Computed values

Q: What does DFT-PBEsol give for the step running along [-12-10] that results from misorientation towards (0001) on the (10-11) surface of Co (cobalt) (P6$_{3}$/mmc) (one-layer step derived from non-reconstructed vicinal (30-34), 14.5 Å terraces capped by a narrowly spaced plane pair, energetically preferred edge termination at the PBEsol level, its lowest-coordination site being Co with 7 nearest neighbors) (remark: such dipoles came out smaller than the few measured ones)?
A: The step dipole moment per period (positive if it lowers the work function) is 0.131 D.